Calculated properties

compound	symmetry	theory	surface energy [J m⁻²]
orthorhombic Fe<sub>2</sub>ScSi<sub>2</sub> (111)	Pbcm, orthorhombic	r²SCAN	2.0